DFT results

Crystal  Functional  Remark  Bond dissociation energy at 0 K [eV]
gas-phase dissociation MoEtCl4 → MoCl4 + C2H5  ωB97M-V//ωB97X-D3(BJ)  not checked against measurements  0.88
gas-phase dissociation Mo(NtBu)(OH) → Mo(OH) + NtBu  PBE0-D3(BJ)//ωB97X-D3(BJ)  not checked against measurements  4.70